Computed values

Y2AgGa (space group Fm-3m) by DFT (r2SCAN) → K0 73 GPa
Pd4BeI (space group I4/mmm) by DFT (r2SCAN) → E_form -0.25 eV/atom
Cs12Ag5BiCuTa5Te20Se4 (space group F222) by r2SCAN+rVV10 → net spin moment 0.00 μB per atom
Ni11CuSn2Te4 (space group P4mm) by DFT (r2SCAN) → surface energy weighted by Wulff facet area fractions 0.54 J/m^2, largest {hkl} Wulff area fraction 67 %, flatness of the Wulff construction 4.17, equilibrium crystal shape (ECS) elongation 1, equilibrium crystal shape (ECS) sphericity Ψ 0.67, E_form (5 nm NP) -0.048 eV/atom
Sc15HfIrSi15O56 (space group C2) by DFT (r2SCAN) → E_form -3.29 eV/atom
Mg3Mn2(CN2)5 (space group C2/m) by r2SCAN+rVV10 → net spin moment 0.00 μB per atom
Y2RhSe (space group R-3m) by DFT (r2SCAN) → shear modulus G 36 GPa, elastic modulus (E) 94 GPa
TlInSe2 (space group R-3m), neutral In vacancy, In-rich by DFT (r2SCAN) → defect formation enthalpy ΔHf 3.14 eV
Ti2Mo4In (space group Pnma) by DFT (r2SCAN) → V/N 16.4 Å³/atom
Ca2CoSi (space group R3m) by DFT (r2SCAN) → theoretical density 2.67 g/cm^3, energy relative to competing phases 137 meV per atom, cohesive energy 3.66 eV/atom, electronic density of states at the Fermi level N(EF) 0.75 per eV per atom
Sr2HfGeO6(110) (space group I4/m) by DFT (r2SCAN) → surface energy per unit area 1.30 J/m^2
WSi2N4 (space group P-6m2) by DFT (r2SCAN) → K0 105 GPa
Bi3Ga2RhO9 (space group P-3) by HSE06+D3 → net spin moment 0.00 μB per atom
AlN (space group F-43m), (110) surface by DFT (r2SCAN) → surface energy per unit area 2.52 J/m^2
Ba3Au2 (space group R-3) by DFT (r2SCAN) → E_form -0.66 eV/atom
TlSbSi2S6 (space group C2/c) by r2SCAN+rVV10 → theoretical density 3.45 g/cm^3, energy relative to competing phases 58 meV per atom, cohesive energy 3.89 eV/atom
Lu12Zr11PO41N (space group P1) by DFT (r2SCAN) → V/N 14.1 Å³/atom
chalcopyrite AgAlTe2 by DD-r2SCANH with spin-orbit coupling → theoretical band-gap energy 2.24 eV; vs experiment: band gap = 2.27 eV
HfTi12 (space group P-6), NSP calculation by DFT (r2SCAN) → V/N 17.4 Å³/atom
LiMgCdGaO4 (space group Pc) by DFT (r2SCAN) → V/N 12.4 Å³/atom
CaAs2O4 (space group P42/mbc) by DFT (r2SCAN) → shear modulus G 17 GPa, elastic modulus (E) 46 GPa
Rb2PtSe2 (space group Immm) by G0W0 from r2SCAN (with r2SCAN's spin-orbit coupling added) → theoretical minimum direct band gap (G0W0+SOC) 2.91 eV, theoretical offset of the smallest direct gap above the band gap in G0W0 with SOC 0.51 eV
NdOBr (space group P4/nmm) by DFT (r2SCAN) (remark: 4f levels left out) → theoretical smallest valence-to-conduction band separation at the same k-point 4.96 eV
Li3GeS (space group R-3m), neutral S vacancy, S-rich by r2SCAN+rVV10 → defect formation enthalpy ΔHf 5.17 eV